First-principles data

| Crystal | Space group | System | expt. | Theory | Remark | Result |
|---|---|---|---|---|---|---|
| ZnS | P42/mnm, No. 136 | temperature: 300 | ZnS (F-43m): thermal conductivity 27 W/(m K) (m-ZnS grade) | Boltzmann equation in r²SCAN | - | directionally averaged lattice contribution to the thermal conductivity at 300 K (DFT, r2SCAN) 16.7 W/(m K); lowest directional κ_L at 300 K (r2SCAN, phonon BTE) 14.92 W/(m K); ratio of maximum to minimum directional lattice thermal conductivity at 300 K from the Boltzmann transport equation with the r2SCAN functional 1.37; average phonon broadening relative to mode frequency at 300 K from the BTE with the r2SCAN functional 1.99 %; fraction of the phonon thermal conductivity carried by interband tunneling at 300 K (r2SCAN BTE) 0.73 % |
| MgZr(BO3)2 | R-3, No. 148 | temperature: 300 | - | Boltzmann equation in r²SCAN | - | directionally averaged lattice contribution to the thermal conductivity at 300 K (DFT, r2SCAN) 9.1 W/(m K); lowest directional κ_L at 300 K (r2SCAN, phonon BTE) 7.76 W/(m K); ratio of maximum to minimum directional lattice thermal conductivity at 300 K from the Boltzmann transport equation with the r2SCAN functional 1.26; average phonon broadening relative to mode frequency at 300 K from the BTE with the r2SCAN functional 1.26 %; fraction of the phonon thermal conductivity carried by interband tunneling at 300 K (r2SCAN BTE) 3.19 % |
| Mg3Zn3Mn2Mo7ON14 | P3m1, No. 156 | - | - | Boltzmann equation in r²SCAN | without scattering by spins | directionally averaged lattice contribution to the thermal conductivity at 300 K (DFT, r2SCAN) 17.7 W/(m K) |
| CsIn(TeO3)BrCl | P-1 | temperature: 300 | - | Boltzmann equation in r²SCAN | - | directionally averaged lattice contribution to the thermal conductivity at 300 K (DFT, r2SCAN) 0.50 W/(m K); lowest directional κ_L at 300 K (r2SCAN, phonon BTE) 0.34 W/(m K); ratio of maximum to minimum directional lattice thermal conductivity at 300 K from the Boltzmann transport equation with the r2SCAN functional 2.10; average phonon broadening relative to mode frequency at 300 K from the BTE with the r2SCAN functional 6.53 %; fraction of the phonon thermal conductivity carried by interband tunneling at 300 K (r2SCAN BTE) 34.17 % |
| MgAlSiP3 | C2221 | temperature: 300 | - | Boltzmann equation in r²SCAN | - | directionally averaged lattice contribution to the thermal conductivity at 300 K (DFT, r2SCAN) 33.4 W/(m K); lowest directional κ_L at 300 K (r2SCAN, phonon BTE) 28.62 W/(m K); ratio of maximum to minimum directional lattice thermal conductivity at 300 K from the Boltzmann transport equation with the r2SCAN functional 1.32; average phonon broadening relative to mode frequency at 300 K from the BTE with the r2SCAN functional 0.44 %; fraction of the phonon thermal conductivity carried by interband tunneling at 300 K (r2SCAN BTE) 0.65 % |
| SbBO4 | I41/amd, No. 141 | temperature: 300 | - | Boltzmann equation in r²SCAN | - | directionally averaged lattice contribution to the thermal conductivity at 300 K (DFT, r2SCAN) 24.2 W/(m K); lowest directional κ_L at 300 K (r2SCAN, phonon BTE) 22.18 W/(m K); ratio of maximum to minimum directional lattice thermal conductivity at 300 K from the Boltzmann transport equation with the r2SCAN functional 1.28; average phonon broadening relative to mode frequency at 300 K from the BTE with the r2SCAN functional 0.98 %; fraction of the phonon thermal conductivity carried by interband tunneling at 300 K (r2SCAN BTE) 1.90 % |
| PbLa4Si3O13 | P63 | temperature: 300 | - | Boltzmann equation in r²SCAN | - | directionally averaged lattice contribution to the thermal conductivity at 300 K (DFT, r2SCAN) 1.1 W/(m K); lowest directional κ_L at 300 K (r2SCAN, phonon BTE) 1.01 W/(m K); ratio of maximum to minimum directional lattice thermal conductivity at 300 K from the Boltzmann transport equation with the r2SCAN functional 1.28; mode-averaged phonon linewidth normalized by frequency at 300 K with the r2SCAN meta-GGA 5.1 %; fraction of the phonon thermal conductivity carried by interband tunneling at 300 K (r2SCAN BTE) 49.85 % |
| BaLaAlGeO6 | F-43m, No. 216 | temperature: 300 | - | Boltzmann equation in r²SCAN | - | directionally averaged lattice contribution to the thermal conductivity at 300 K (DFT, r2SCAN) 3.5 W/(m K); lowest directional κ_L at 300 K (r2SCAN, phonon BTE) 3.53 W/(m K); ratio of maximum to minimum directional lattice thermal conductivity at 300 K from the Boltzmann transport equation with the r2SCAN functional 1.00; average phonon broadening relative to mode frequency at 300 K from the BTE with the r2SCAN functional 3.93 %; fraction of the phonon thermal conductivity carried by interband tunneling at 300 K (r2SCAN BTE) 14.78 % |
| BaGeSi | Pmn21 | temperature: 300 | - | Boltzmann equation in r²SCAN | - | directionally averaged lattice contribution to the thermal conductivity at 300 K (DFT, r2SCAN) 1.09 W/(m K); lowest directional κ_L at 300 K (r2SCAN, phonon BTE) 0.94 W/(m K); ratio of maximum to minimum directional lattice thermal conductivity at 300 K from the Boltzmann transport equation with the r2SCAN functional 1.29; average phonon broadening relative to mode frequency at 300 K from the BTE with the r2SCAN functional 2.57 %; fraction of the phonon thermal conductivity carried by interband tunneling at 300 K (r2SCAN BTE) 9.50 % |
| ScAsO4 | Cmmm, No. 65 | temperature: 300 | - | Boltzmann equation in r²SCAN | - | directionally averaged lattice contribution to the thermal conductivity at 300 K (DFT, r2SCAN) 21.9 W/(m K); lowest directional κ_L at 300 K (r2SCAN, phonon BTE) 12.42 W/(m K); ratio of maximum to minimum directional lattice thermal conductivity at 300 K from the Boltzmann transport equation with the r2SCAN functional 2.54; average phonon broadening relative to mode frequency at 300 K from the BTE with the r2SCAN functional 1.83 %; fraction of the phonon thermal conductivity carried by interband tunneling at 300 K (r2SCAN BTE) 2.01 % |
| KCuGeS3 | C2/c, No. 15 | temperature: 300 | - | Boltzmann equation in r²SCAN | - | directionally averaged lattice contribution to the thermal conductivity at 300 K (DFT, r2SCAN) 1.25 W/(m K); lowest directional κ_L at 300 K (r2SCAN, phonon BTE) 0.49 W/(m K); ratio of maximum to minimum directional lattice thermal conductivity at 300 K from the Boltzmann transport equation with the r2SCAN functional 3.39; average phonon broadening relative to mode frequency at 300 K from the BTE with the r2SCAN functional 3.08 %; fraction of the phonon thermal conductivity carried by interband tunneling at 300 K (r2SCAN BTE) 20.65 % |
| PbTeO3 | P41, No. 76 | temperature: 300 | - | Boltzmann equation in r²SCAN | - | directionally averaged lattice contribution to the thermal conductivity at 300 K (DFT, r2SCAN) 0.74 W/(m K); lowest directional κ_L at 300 K (r2SCAN, phonon BTE) 0.72 W/(m K); ratio of maximum to minimum directional lattice thermal conductivity at 300 K from the Boltzmann transport equation with the r2SCAN functional 1.08; average phonon broadening relative to mode frequency at 300 K from the BTE with the r2SCAN functional 6.60 %; fraction of the phonon thermal conductivity carried by interband tunneling at 300 K (r2SCAN BTE) 39.41 % |
| Si4BC4P | R3m, No. 160 | temperature: 300 | - | Boltzmann equation in r²SCAN | - | directionally averaged lattice contribution to the thermal conductivity at 300 K (DFT, r2SCAN) 361.1 W/(m K); lowest directional κ_L at 300 K (r2SCAN, phonon BTE) 302.25 W/(m K); ratio of maximum to minimum directional lattice thermal conductivity at 300 K from the Boltzmann transport equation with the r2SCAN functional 1.29; average phonon broadening relative to mode frequency at 300 K from the BTE with the r2SCAN functional 0.14 %; fraction of the phonon thermal conductivity carried by interband tunneling at 300 K (r2SCAN BTE) 0.19 % |
| MgZnO2 | P-4m2 | temperature: 300 | - | Boltzmann equation in r²SCAN | - | directionally averaged lattice contribution to the thermal conductivity at 300 K (DFT, r2SCAN) 42.7 W/(m K); lowest directional κ_L at 300 K (r2SCAN, phonon BTE) 33.70 W/(m K); ratio of maximum to minimum directional lattice thermal conductivity at 300 K from the Boltzmann transport equation with the r2SCAN functional 1.40; average phonon broadening relative to mode frequency at 300 K from the BTE with the r2SCAN functional 0.84 %; fraction of the phonon thermal conductivity carried by interband tunneling at 300 K (r2SCAN BTE) 0.31 % |
| ordered BeTe0.5Se0.5 | I-42d, No. 122 | temperature: 300 | - | Boltzmann equation in r²SCAN | - | directionally averaged lattice contribution to the thermal conductivity at 300 K (DFT, r2SCAN) 42.4 W/(m K); lowest directional κ_L at 300 K (r2SCAN, phonon BTE) 41.85 W/(m K); ratio of maximum to minimum directional lattice thermal conductivity at 300 K from the Boltzmann transport equation with the r2SCAN functional 1.04; average phonon broadening relative to mode frequency at 300 K from the BTE with the r2SCAN functional 0.28 %; fraction of the phonon thermal conductivity carried by interband tunneling at 300 K (r2SCAN BTE) 0.43 % |
| MgTe2 | Pnnm, No. 58 | temperature: 300 | - | Boltzmann equation in r²SCAN | - | directionally averaged lattice contribution to the thermal conductivity at 300 K (DFT, r2SCAN) 3.47 W/(m K); lowest directional κ_L at 300 K (r2SCAN, phonon BTE) 2.58 W/(m K); ratio of maximum to minimum directional lattice thermal conductivity at 300 K from the Boltzmann transport equation with the r2SCAN functional 1.92; average phonon broadening relative to mode frequency at 300 K from the BTE with the r2SCAN functional 2.40 %; fraction of the phonon thermal conductivity carried by interband tunneling at 300 K (r2SCAN BTE) 2.25 % |
| Zn3BeTe4 | P-43m, No. 215 | temperature: 300 | - | Boltzmann equation in r²SCAN | - | directionally averaged lattice contribution to the thermal conductivity at 300 K (DFT, r2SCAN) 15.4 W/(m K); lowest directional κ_L at 300 K (r2SCAN, phonon BTE) 15.35 W/(m K); ratio of maximum to minimum directional lattice thermal conductivity at 300 K from the Boltzmann transport equation with the r2SCAN functional 1.00; average phonon broadening relative to mode frequency at 300 K from the BTE with the r2SCAN functional 0.65 %; fraction of the phonon thermal conductivity carried by interband tunneling at 300 K (r2SCAN BTE) 0.87 % |
| Zn3NF3 | Pm-3m | temperature: 300 | - | Boltzmann equation in r²SCAN | - | directionally averaged lattice contribution to the thermal conductivity at 300 K (DFT, r2SCAN) 5.7 W/(m K); lowest directional κ_L at 300 K (r2SCAN, phonon BTE) 5.74 W/(m K); ratio of maximum to minimum directional lattice thermal conductivity at 300 K from the Boltzmann transport equation with the r2SCAN functional 1.00; average phonon broadening relative to mode frequency at 300 K from the BTE with the r2SCAN functional 5.60 %; fraction of the phonon thermal conductivity carried by interband tunneling at 300 K (r2SCAN BTE) 11.00 % |
| Be2BPN4 | I-4, No. 82 | temperature: 300 | - | Boltzmann equation in r²SCAN | - | directionally averaged lattice contribution to the thermal conductivity at 300 K (DFT, r2SCAN) 258.9 W/(m K); lowest directional κ_L at 300 K (r2SCAN, phonon BTE) 248.83 W/(m K); ratio of maximum to minimum directional lattice thermal conductivity at 300 K from the Boltzmann transport equation with the r2SCAN functional 1.12; average phonon broadening relative to mode frequency at 300 K from the BTE with the r2SCAN functional 0.10 %; fraction of the phonon thermal conductivity carried by interband tunneling at 300 K (r2SCAN BTE) 0.04 % |
| PdPt7S8 | P-4, No. 81 | temperature: 300 | - | Boltzmann equation in r²SCAN | - | directionally averaged lattice contribution to the thermal conductivity at 300 K (DFT, r2SCAN) 24.9 W/(m K); lowest directional κ_L at 300 K (r2SCAN, phonon BTE) 24.79 W/(m K); ratio of maximum to minimum directional lattice thermal conductivity at 300 K from the Boltzmann transport equation with the r2SCAN functional 1.01; average phonon broadening relative to mode frequency at 300 K from the BTE with the r2SCAN functional 0.18 %; fraction of the phonon thermal conductivity carried by interband tunneling at 300 K (r2SCAN BTE) 0.40 % |
| Cs5KTi2O7 | P21, No. 4 | temperature: 300 | - | Boltzmann equation in r²SCAN | - | directionally averaged lattice contribution to the thermal conductivity at 300 K (DFT, r2SCAN) 0.47 W/(m K); lowest directional κ_L at 300 K (r2SCAN, phonon BTE) 0.44 W/(m K); ratio of maximum to minimum directional lattice thermal conductivity at 300 K from the Boltzmann transport equation with the r2SCAN functional 1.11; average phonon broadening relative to mode frequency at 300 K from the BTE with the r2SCAN functional 7.93 %; fraction of the phonon thermal conductivity carried by interband tunneling at 300 K (r2SCAN BTE) 54.27 % |
| PtBe5 | F-43m, No. 216 | temperature: 300 | - | Boltzmann equation in r²SCAN | - | directionally averaged lattice contribution to the thermal conductivity at 300 K (DFT, r2SCAN) 20.34 W/(m K); lowest directional κ_L at 300 K (r2SCAN, phonon BTE) 20.34 W/(m K); ratio of maximum to minimum directional lattice thermal conductivity at 300 K from the Boltzmann transport equation with the r2SCAN functional 1.00; mode-averaged phonon linewidth normalized by frequency at 300 K with the r2SCAN meta-GGA 0.7 %; fraction of the phonon thermal conductivity carried by interband tunneling at 300 K (r2SCAN BTE) 1.63 % |
| CoF2 | Pa-3 | temperature: 300 | - | Boltzmann equation in r²SCAN | without scattering by spins | directionally averaged lattice contribution to the thermal conductivity at 300 K (DFT, r2SCAN) 5.39 W/(m K); lowest directional κ_L at 300 K (r2SCAN, phonon BTE) 5.39 W/(m K); ratio of maximum to minimum directional lattice thermal conductivity at 300 K from the Boltzmann transport equation with the r2SCAN functional 1.00 |
| AlGe2Si2As | P3m1, No. 156 | temperature: 300 | - | Boltzmann equation in r²SCAN | - | directionally averaged lattice contribution to the thermal conductivity at 300 K (DFT, r2SCAN) 81.0 W/(m K); lowest directional κ_L at 300 K (r2SCAN, phonon BTE) 64.23 W/(m K); ratio of maximum to minimum directional lattice thermal conductivity at 300 K from the Boltzmann transport equation with the r2SCAN functional 1.39; average phonon broadening relative to mode frequency at 300 K from the BTE with the r2SCAN functional 0.20 %; fraction of the phonon thermal conductivity carried by interband tunneling at 300 K (r2SCAN BTE) 0.51 % |
| Cs6TlGaSb4 | P21/m, No. 11 | temperature: 300 | - | Boltzmann equation in r²SCAN | - | directionally averaged lattice contribution to the thermal conductivity at 300 K (DFT, r2SCAN) 0.17 W/(m K); lowest directional κ_L at 300 K (r2SCAN, phonon BTE) 0.12 W/(m K); ratio of maximum to minimum directional lattice thermal conductivity at 300 K from the Boltzmann transport equation with the r2SCAN functional 1.79; average phonon broadening relative to mode frequency at 300 K from the BTE with the r2SCAN functional 7.70 %; fraction of the phonon thermal conductivity carried by interband tunneling at 300 K (r2SCAN BTE) 49.00 % |
| YScSe3 | Pnma, No. 62 | temperature: 300 | - | Boltzmann equation in r²SCAN | - | directionally averaged lattice contribution to the thermal conductivity at 300 K (DFT, r2SCAN) 1.7 W/(m K); lowest directional κ_L at 300 K (r2SCAN, phonon BTE) 1.55 W/(m K); ratio of maximum to minimum directional lattice thermal conductivity at 300 K from the Boltzmann transport equation with the r2SCAN functional 1.25; mode-averaged phonon linewidth normalized by frequency at 300 K with the r2SCAN meta-GGA 2.3 %; fraction of the phonon thermal conductivity carried by interband tunneling at 300 K (r2SCAN BTE) 16.78 % |
| SnGe2O6 | P-31m, No. 162 | temperature: 300 | - | Boltzmann equation in r²SCAN | - | directionally averaged lattice contribution to the thermal conductivity at 300 K (DFT, r2SCAN) 30.5 W/(m K); lowest directional κ_L at 300 K (r2SCAN, phonon BTE) 30.31 W/(m K); ratio of maximum to minimum directional lattice thermal conductivity at 300 K from the Boltzmann transport equation with the r2SCAN functional 1.02; average phonon broadening relative to mode frequency at 300 K from the BTE with the r2SCAN functional 0.84 %; fraction of the phonon thermal conductivity carried by interband tunneling at 300 K (r2SCAN BTE) 1.06 % |
| Be7SiN6 | Pmm2, No. 25 | temperature: 300 | - | Boltzmann equation in r²SCAN | - | directionally averaged lattice contribution to the thermal conductivity at 300 K (DFT, r2SCAN) 37.3 W/(m K); lowest directional κ_L at 300 K (r2SCAN, phonon BTE) 25.98 W/(m K); ratio of maximum to minimum directional lattice thermal conductivity at 300 K from the Boltzmann transport equation with the r2SCAN functional 2.00; average phonon broadening relative to mode frequency at 300 K from the BTE with the r2SCAN functional 0.85 %; fraction of the phonon thermal conductivity carried by interband tunneling at 300 K (r2SCAN BTE) 1.56 % |
| LuZnAlC2 | P3m1, No. 156 | temperature: 300 | - | Boltzmann equation in r²SCAN | - | directionally averaged lattice contribution to the thermal conductivity at 300 K (DFT, r2SCAN) 15.4 W/(m K); lowest directional κ_L at 300 K (r2SCAN, phonon BTE) 13.50 W/(m K); ratio of maximum to minimum directional lattice thermal conductivity at 300 K from the Boltzmann transport equation with the r2SCAN functional 1.21; average phonon broadening relative to mode frequency at 300 K from the BTE with the r2SCAN functional 1.28 %; fraction of the phonon thermal conductivity carried by interband tunneling at 300 K (r2SCAN BTE) 0.85 % |
| tetragonal YOF | - | temperature: 300 | - | Boltzmann equation in r²SCAN | - | directionally averaged lattice contribution to the thermal conductivity at 300 K (DFT, r2SCAN) 5.6 W/(m K); lowest directional κ_L at 300 K (r2SCAN, phonon BTE) 3.58 W/(m K); ratio of maximum to minimum directional lattice thermal conductivity at 300 K from the Boltzmann transport equation with the r2SCAN functional 1.85; average phonon broadening relative to mode frequency at 300 K from the BTE with the r2SCAN functional 5.10 %; fraction of the phonon thermal conductivity carried by interband tunneling at 300 K (r2SCAN BTE) 9.00 % |
| cubic RuTe2 | - | temperature: 300 | - | Boltzmann equation in r²SCAN | - | directionally averaged lattice contribution to the thermal conductivity at 300 K (DFT, r2SCAN) 17.0 W/(m K); lowest directional κ_L at 300 K (r2SCAN, phonon BTE) 17.01 W/(m K); ratio of maximum to minimum directional lattice thermal conductivity at 300 K from the Boltzmann transport equation with the r2SCAN functional 1.00; average phonon broadening relative to mode frequency at 300 K from the BTE with the r2SCAN functional 0.20 %; fraction of the phonon thermal conductivity carried by interband tunneling at 300 K (r2SCAN BTE) 2.00 % |
| GaAl2N3 | I-4m2 | temperature: 300 | - | Boltzmann equation in r²SCAN | - | directionally averaged lattice contribution to the thermal conductivity at 300 K (DFT, r2SCAN) 128.0 W/(m K); lowest directional κ_L at 300 K (r2SCAN, phonon BTE) 82.00 W/(m K); ratio of maximum to minimum directional lattice thermal conductivity at 300 K from the Boltzmann transport equation with the r2SCAN functional 1.84; average phonon broadening relative to mode frequency at 300 K from the BTE with the r2SCAN functional 0.25 %; fraction of the phonon thermal conductivity carried by interband tunneling at 300 K (r2SCAN BTE) 0.12 % |